{"compound": "NbCoCu4 intermetallic", "space_group": "F-43m", "method": "r2SCAN", "density of states within about 0.2 eV of the Fermi level [states/eV per atom]": 0.379}
{"compound": "Ta3Nb5Pt2 intermetallic", "space_group": "Amm2", "method": "LDA", "density of states within about 0.2 eV of the Fermi level [states/eV per atom]": 1.089}
{"compound": "SnCuGe (tin copper germanide)", "space_group": "F-43m", "method": "r²SCAN+rVV10", "remark": "doubtful", "density of states within about 0.2 eV of the Fermi level [states/eV per atom]": 0.482, "mean Fermi velocity [10⁵ m/s]": 10.16}
{"compound": "IrO2", "space_group": "P42/mnm", "method": "optB88-vdW", "density of states within about 0.2 eV of the Fermi level [states/eV per atom]": 0.494}
{"compound": "SrCuSi3 (strontium copper silicide)", "space_group": "I4mm", "method": "r2SCAN", "density of states within about 0.2 eV of the Fermi level [states/eV per atom]": 0.181, "Drude plasma energy (mean over directions) [eV]": 5.354, "Drude plasma energy (in the basal plane) [eV]": 6.350, "Drude plasma energy (along c) [eV]": 2.311, "resistivity times mean free path, ρλ (mean over directions) [10⁻¹⁶ Ω m²]": 19.52, "resistivity times mean free path, ρλ (in the basal plane) [10⁻¹⁶ Ω m²]": 14.43}
{"compound": "WAl", "space_group": "P63/mmc", "method": "PBEsol", "density of states within about 0.2 eV of the Fermi level [states/eV per atom]": 0.586, "mean Fermi velocity [10⁵ m/s]": 6.336, "Drude plasma energy (mean over directions) [eV]": 6.855, "Drude plasma energy (in the basal plane) [eV]": 6.586, "Drude plasma energy (along c) [eV]": 7.363, "resistivity times mean free path, ρλ (mean over directions) [10⁻¹⁶ Ω m²]": 7.359}
{"compound": "Ti3Ir2PtAl3 intermetallic", "space_group": "P-62m", "method": "BLYP", "density of states within about 0.2 eV of the Fermi level [states/eV per atom]": 0.344}
{"compound": "TaAg2Al3 intermetallic", "space_group": "P4mm", "method": "LDA", "density of states within about 0.2 eV of the Fermi level [states/eV per atom]": 0.446}